Computed values

LDA predicts that IrCo2Si3 [P4/mmm] (remark: without LO-TO splitting) has a highest zone-center phonon frequency of 437 cm-1.
PBEsol gives orthorhombic LaYPt2 [Amm2, #38] (under biaxial strain of +1.6% in the (001) plane, other dimensions fixed) a lowest optical phonon at the zone centre (negative if imaginary) of 63.31 cm⁻¹.
PBEsol predicts that monoclinic InGa2AsSb2 [Cm, #8] (remark: without LO-TO splitting) has a highest zone-center phonon frequency of 244 cm-1.
PBEsol predicts that Al4Sb3As [P-43m] has a hole mass (harmonic mean over directions) of 0.177 m_e, a shear modulus (Hill average) of 31.04 GPa, a Young's modulus (Hill average) of 78.90 GPa, a highest zone-centre vibration of the computed cell of 348.5 cm⁻¹, an energy of mixing from AlAs and AlSb in the F-43m structure of 22.66 meV/atom and a Poisson's ratio (Hill average) of 0.271.
SCAN+rVV10 predicts that cubic MgScIrPt [F-43m, #216] has a mean Fermi velocity of 4.724 10⁵ m/s.
r2SCAN gives tetragonal AgCo2Al3 [P4/mmm, #123] a bulk modulus of 151 GPa.
OFR2 predicts that LaAu2ZnCd [F222] has a density of states within about 0.4 eV of the Fermi level of 0.525 states/eV per atom.
r²SCAN+D3(BJ) predicts that monoclinic InAlTe3 [C2/m, #12] has a formation energy of -0.39 eV/atom.
RPA@r²SCAN gives Ce2N2S [P-3m1] a formation energy of -1.90 eV/atom.
HSE06 predicts that tetragonal Sr2Pd [I4/mmm, #139] has a volume of 35.6 Å³/atom.
r2SCAN gives monoclinic CaCu2SiSe2Te2 [C2, #5] (remark: without LO-TO splitting) a highest zone-center phonon frequency of 389 cm-1.
rVV10 gives monoclinic Hf2ZrS2Se4 [C2/m, #12] a calculated band gap of 0.51 eV.
SG4 gives tetragonal Li2ZnCl4 [P-42m, #111] a highest zone-centre vibration of the computed cell of 361.4 cm⁻¹.
r2SCAN gives monoclinic Na3Ag2AuC6 [C2/m, #12] a mean electron effective mass of 0.33 m_e.
EV93 gives SbInS3 [R3c] a hole mass (harmonic mean over directions) of 1.057 m_e.
BEEF-vdW gives hexagonal La2Pd2GeAs [P-6m2, #187] a volume of 23.3 Å³/atom.
r²SCAN-L gives trigonal Ga3P2As [P3m1, #156] (ε_biax = +3% in the (0001) plane) a volume of 22.1 Å³/atom.
PET-OMat-S (machine-learned potential) gives tetragonal RbK3Na4S4 [I4mm, #107] (shear strain of +3.6% between the [100] and [001] directions) an energy relative to the unstrained cell of 1.311 meV/atom and a shear stress of 0.424 GPa.
PBEsol predicts that monoclinic TaNbWCu3 [Pm, #6] has a longitudinal speed of sound in a polycrystal of 4.819 km/s, a transverse speed of sound in a polycrystal of 2.254 km/s and an elastic Debye temperature of 312.2 K.
r²SCAN+D3(BJ) gives monoclinic K2Na2Cu4TeSe3 [Cm, #8] a hole mass (harmonic mean over directions) of 0.234 m_e and an energy of mixing from KNaCu2Te2 and KNaCu2Se2 in the P-3m1 structure of 11.43 meV/atom.
r2SCAN predicts that VIrRh2 [P4/mmm] has a density of states within about 0.4 eV of the Fermi level of 0.629 states/eV per atom, a highest zone-centre vibration of the computed cell of 277.0 cm⁻¹ and an energy of mixing from VIr3 and VRh3 in the Pm-3m structure of -5.736 meV/atom.
PBEsol predicts that tetragonal MgYZr2C [P4/mmm, #123] has a density of states within about 0.2 eV of the Fermi level of 0.740 states/eV per atom, a shear modulus (Hill average) of 73.21 GPa, a Young's modulus (Hill average) of 178.0 GPa, an elastic constant C11 of 232.3 GPa, an elastic constant C12 of 59.66 GPa and an elastic constant C13 of 38.16 GPa.
HSE06 predicts that orthorhombic Sr2PtCuP2 [Amm2, #38] has a calculated band gap of 0.00 eV.
r²SCAN+rVV10 predicts that cubic HgNi [Pm-3m, #221] has a density of states within about 0.2 eV of the Fermi level of 0.582 states/eV per atom and a mean Fermi velocity of 5.765 10⁵ m/s.
HSE06 gives tetragonal KSr3Zn2 [P4mm, #99] a calculated band gap of 0.00 eV.
HSE06 gives orthorhombic CoCuIn2 [Imm2, #44] (remark: doubtful: the cell isn't fully relaxed) a calculated band gap of 0.00 eV.
HSE06 predicts that orthorhombic Cd2HgZnSe3S [Pmm2, #25] (ε_biax = -2.4% in the (001) plane) (remark: without LO-TO splitting) has a highest zone-center phonon frequency of 271 cm-1.
r2SCAN gives orthorhombic PbCd2Se3 [Imm2, #44] a mean electronic relative permittivity of 6.650 and a long-wavelength refractive index (mean over directions) of 2.579.
EAM (force field) gives tetragonal Ti2PtAg [P4/mmm, #123] (remark: without LO-TO splitting) a highest zone-center phonon frequency of 264 cm-1.
MEAM (force field) gives MnNi7 [Fm-3m] (-2.25% biaxial strain in the (001) plane) (remark: without LO-TO splitting) a highest zone-center phonon frequency of 346 cm-1.
MACE-MPA-0 (machine-learned potential) gives tetragonal ZrNbSn [I4/mmm, #139] a volume of 21.4 Å³/atom.
PET-OMat-S (machine-learned potential) gives monoclinic HfPbGe2O8 [P2/m, #10] a lowest optical phonon at the zone centre (negative if imaginary) of 84.74 cm⁻¹, a mean lattice thermal conductivity at 300 K of 9.475 W/(m K) and a mean lattice thermal conductivity at 300 K with a single isotope of each element of 9.529 W/(m K).